DFT results

Calculations on the antimony recoil atom in Sb2Te3 (diantimony tritelluride) (tetradymite structure, PKA bonded to 6 Te, 140-atom supercell at 0 K, r2SCAN+rVV10 lattice, recoil along [-1 0.13 0.87 0.07], 18° from the nearest bond direction, impact parameter 0.9 Å with the Te atom 2.8 Å ahead, single trajectory at 32.6 eV recoil energy) with r²SCAN molecular dynamics yield a number of vacant Sb sites left of 1, a number of vacant Te sites left of 0.00, a number of atoms left out of place (interstitial, shifted or on another element's site) of 3, a number of atoms that took a like atom's site of 1 and a final distance of the struck atom from its site of 4.2 Å.